First-principles data

Cu6Ge [#166], 6 GPa by SevenNet-0 (machine-learned potential) → volume 11.9 Å³ per atom